Ni2FeSe3 (space group Pmmn) by r2SCAN+rVV10 → max. atomic moment 3.00 Bohr magnetons, spontaneous magnetization 0.00 T, abs((N_↑ − N_↓)/(N_↑ + N_↓)) at E_F 0.00 %, min(E_non-FM) − E_FM -49 meV per magnetic atom
CsAgI2 (space group I4/mcm) by DFT-r2SCAN → shear modulus G 7 GPa, Young's modulus 19 GPa
ZnScInSe4 (space group P21/m) by r2SCAN+rVV10 → volumetric mass density 4.98 g/cm³
AlTaWO7 (space group P21/c) by r2SCAN+rVV10 → volume per atom 11 A^3/atom
SrTiTeO5 (space group P-1) by DFT-r2SCAN → volume per atom 14 A^3/atom
YFeSi2 (space group Cmcm) by DFT-r2SCAN → heat of formation -0.6 eV/atom
Lu4O5 (space group I4/m) by DFT-r2SCAN → volume per atom 13 A^3/atom
BaSrNi2O4 (space group I4/mmm), (103) surface by DFT-r2SCAN → E_surf 0.8 J/m^2
Ag2IrWO6 (space group P-1) by DFT-r2SCAN → heat of formation -1.2 eV/atom